Computed values

Within r²SCAN, the (110) full-Heusler Co2MnSb surface (top layer Co2MnSb, then Co2MnSb) is found to have a moment within spheres of topmost atoms (Co) of 1.47 μB and a moment within spheres of topmost atoms (Mn) of 3.78 μB.